Crystal; Space group; Method; Result
Ba2Pd4AuBi3; P-4m2; r²SCAN+rVV10; "Ba 5p orbital occupancy per atom 6.0; centre of gravity of the occupied Ba 5p states with respect to the Fermi energy -13.55 eV; Pd 4d orbital occupancy per atom 9.4; centre of gravity of the occupied Pd 4d states with respect to the Fermi energy -2.83 eV; Au 5d orbital occupancy per atom 9.8; centre of gravity of the occupied Au 5d states with respect to the Fermi energy -4.03 eV"
Ba2Pt7Al12; P-6; r2SCAN; "Ba 5p orbital occupancy per atom 5.9; centre of gravity of the occupied Ba 5p states with respect to the Fermi energy -13.11 eV; Pt 5d orbital occupancy per atom 9.1; centre of gravity of the occupied Pt 5d states with respect to the Fermi energy -4.08 eV; Al 3p orbital occupancy per atom 2.2; centre of gravity of the occupied Al 3p states with respect to the Fermi energy -3.88 eV"
Ti2Ru3Ga; P4/mmm; r2SCAN; "Ti 3d orbital occupancy per atom 2.7; centre of gravity of the occupied Ti 3d states with respect to the Fermi energy -2.31 eV; Ru 4d orbital occupancy per atom 7.4; centre of gravity of the occupied Ru 4d states with respect to the Fermi energy -2.37 eV; Ga 4s orbital occupancy per atom 1.0; centre of gravity of the occupied Ga 4s states with respect to the Fermi energy -7.28 eV"
Cs4K2BiAs; P-6m2; r²SCAN+rVV10; "Cs 5p orbital occupancy per atom 6.0; occupied Cs 5p band center relative to the valence band maximum -9.93 eV; K 3p orbital occupancy per atom 6.0; occupied K 3p band center relative to the valence band maximum -14.99 eV; Bi 6s orbital occupancy per atom 1.8; occupied Bi 6s band center relative to the valence band maximum -8.93 eV"